{"compound": "GeAs2Te4", "space_group": "R-3m", "system": "Bi substituting for As, 12.5% Bi", "method": "r²SCAN+rVV10", "theoretical widest gap near the Fermi level [eV]": 0.307, "theoretical gap between filled and empty levels [eV]": 0.307}
{"compound": "BiSc2LaO6", "space_group": "Pmm2, no. 25", "system": "neutral oxygen vacancy (V_O) (next to 2 Bi and 2 Sc), cell size N_atoms = 30", "method": "DD-r²SCANH", "theoretical widest gap near the Fermi level [eV]": 3.830, "theoretical gap between filled and empty levels [eV]": 3.830}
{"compound": "Mg2SiO4", "space_group": "Fd-3m", "system": "Mo substituting for Si, 1 in 8", "method": "HSE06 hybrid DFT", "remark": "doubtful", "theoretical widest gap near the Fermi level [eV]": 3.622, "experimental value": "undoped Mg2SiO4 (forsterite, Pnma): band gap = 7.8 eV"}
{"compound": "GaBP2", "space_group": "Pmc2_1, no. 26", "system": "neutral boron on the gallium site (B_Ga), cell size N_atoms = 32", "method": "PBEsol+D3", "theoretical widest gap near the Fermi level [eV]": 0.258, "theoretical gap between filled and empty levels [eV]": 0.258}
{"compound": "VNbO5", "space_group": "Pnma, no. 62", "method": "evGW0@r²SCAN", "theoretical widest gap near the Fermi level [eV]": 3.760, "theoretical gap between filled and empty levels [eV]": 3.760}
{"compound": "Si4C", "space_group": "C2, no. 5", "method": "HSE06 hybrid DFT", "theoretical widest gap near the Fermi level [eV]": 1.048, "theoretical gap between filled and empty levels [eV]": 1.048, "experimental value": "Si0.8C0.2 (alloy, amorphous): band gap = 2.0 eV (film, plasma-deposited from SiH4 and C2H4)"}
{"compound": "Mo2ULi2O10", "space_group": "P-1, no. 2", "system": "fluorine atom occupying an oxygen lattice site (F_O) (site 4 of 5), 5% F-doped", "method": "HSE06 hybrid DFT", "theoretical widest gap near the Fermi level [eV]": 2.591, "theoretical gap between filled and empty levels [eV]": 1.842, "net spin moment of the cell [μB]": 1, "largest spin moment on one atom [μB]": 0.386}
{"compound": "PdFr2Br6", "space_group": "Fm-3m, no. 225", "system": "cobalt atom occupying a palladium lattice site (Co_Pd), 1-in-4 replacement", "method": "HSE06+SOC", "remark": "doubtful", "theoretical widest gap near the Fermi level [eV]": 1.104, "largest spin moment on one atom [μB]": 1.559}
{"compound": "trirutile nickel tantalate", "system": "phosphorus atom occupying a nickel lattice site (P_Ni), 1-in-4 replacement", "method": "HSE06 hybrid DFT", "theoretical widest gap near the Fermi level [eV]": 1.894, "theoretical gap between filled and empty levels [eV]": 0.000, "net spin moment of the cell [μB]": 5, "largest spin moment on one atom [μB]": 1.753}
{"compound": "Ga4In3ScN8", "space_group": "Pm, no. 6", "method": "HISS", "theoretical widest gap near the Fermi level [eV]": 2.503, "theoretical gap between filled and empty levels [eV]": 2.503}
{"compound": "chalcopyrite AgAlSe2", "space_group": "I-42d", "method": "r²SCAN0", "theoretical widest gap near the Fermi level [eV]": 3.270, "theoretical gap between filled and empty levels [eV]": 3.270, "experimental value": "band gap = 2.55 eV (chalcopyrite)"}
{"compound": "SnPbSSe", "space_group": "Pm, no. 6", "system": "neutral lead on the tin site (Pb_Sn) (next to 3 Se), cell size N_atoms = 32", "method": "r²SCAN+rVV10", "theoretical widest gap near the Fermi level [eV]": 0.909, "theoretical gap between filled and empty levels [eV]": 0.909}